DFT results

| Formula | Space group | System | Functional | Remark | Result |
|---|---|---|---|---|---|
| Bi2Sb2Te3Se3 | R3m | negative charge carriers (e⁻) | r²SCAN+SOC | The undoped crystal's own electrons and holes change the coefficient by 10 μV/K or more up to 10¹⁹ per cm³ at 300 K, up to 10¹⁹ at 600 K and up to 10²⁰ at 900 K, and the second set's often at heavier doping and lower temperature too. Those values, of which some even have their sign reversed, hang on the gap, and on giving electrons and holes the same relaxation time. r2SCAN usually makes a gap too narrow. HSE06 gives these bands a gap of 0.06 eV | Seebeck coefficient (1e+18 cm⁻³ doping, 300 K) -79 μV/K |
| Ni17Sr2 | R-3m | - | r²SCAN+SOC | - | magnetocrystalline anisotropy constant 0.73 MJ/m³; E_MAE 0.065 meV per magnetic atom; μ₀H_K 3.7 T; magnetic hardness parameter √(K/(μ₀M_s²)) 1.92; theoretical limit of the magnetic energy product (BH)_max 49 kJ/m³ |
| CaGeSiO5 | C2/c | antimony incorporated on the germanium sublattice, in the growth that favours it most | r²SCAN with HSE06 band edges | - | formation energy ΔEf with the Fermi level at the center of the bandgap 0.18 eV |
| melt-quenched amorphous FeZrSi (atomic ratio Fe:Zr:Si = 73:13:14) | - | - | r²SCAN | a learned potential made the glass; the density missed its lab check | Young's modulus 121.134 GPa; mean coordination by solid-angle shells 12.495; mean bond length by solid-angle shells 2.664 Å |
| Ti2ZrPb3O9 | Cm | titanium-on-zirconium antisite defect, in the growth that favours it most | r²SCAN with HSE06 band edges | Its formation energy is below zero at every Fermi level, so either the crystal takes up this defect in bulk, or a competing phase that would limit it isn't listed | formation energy ΔEf with the Fermi level at the center of the bandgap -0.19 eV |
| arsenic(0001) (R-3m)/silica(01-11) (P3_221) | - | - | r²SCAN+rVV10 | - | shortest nearest-neighbor distance across the interface 3.19 Å; interface dipole potential 0.22 eV |
| CoSrLi2O4 | I-42m | - | r²SCAN+SOC | - | magnetocrystalline anisotropy constant -0.038 MJ/m³; E_MAE -0.022 meV per magnetic atom |
| Ba3InB9O18 | P63/m | electrons | r²SCAN+SOC | - | Seebeck coefficient (1e+20 cm⁻³ doping, 300 K) -87 μV/K |